Computed values

According to r²SCAN ΔSCF on r²SCAN+rVV10 geometries, a surface As atom (bonded to 2 Ga and In, and to C of the adsorbate; 0.4 Å below the adsorbate-free surface's top heavy atom) beside intact adsorbed hexafluoroacetylacetone (enol) on bare In0.5Ga0.5As(110) surface (0.69 nm⁻² coverage) (remark: its lab check passed, but had no case like this; the alloy is an ordered stand-in; its calibration, in a metal, may not carry over) has an As 3d5/2 core ionization energy (relative to the vacuum level of the surface with no adsorbate, calibrated using one experimental peak) of 46.19 eV.